Q: What does GGA-PBEsol give for a neutral Ga vacancy in GaAlSb2 [Cm] (under -1% of biaxial strain in the (11-20) plane, 32-atom cell)?
A: The theoretical gap between the highest occupied and lowest unoccupied levels is 0.000 eV.

Q: What does HSE06@PBE give for O incorporated on the F sublattice in trigonal MgF2 [P3_121, no. 152] (doped with 16.7% oxygen)?
A: The theoretical gap between the highest occupied and lowest unoccupied levels is 3.801 eV, the net spin magnetization integrated over the cell is 1 μB and the largest atomic spin magnetic moment is 0.520 μB.